First-principles data

Task: estimate the rSCAN result for a (11-20) slab of wurtzite AlP (P6$_3$mc, no. 186) (11.6 Å film) (remark: doubtful: it includes the strain energy of another functional's geometry).
Answer: surface formation energy 0.9 J/m^2

Q: What does SCAN give for Ga4ScAl3P8 (Fmm2)?
A: The electron band mass is 0.43 m_0.